{"formula": "Hg3Y", "sg": "P6_3/mmc, No. 194", "xc": "r2SCAN+rVV10", "formation energy from the elements [eV atom⁻¹]": -0.46}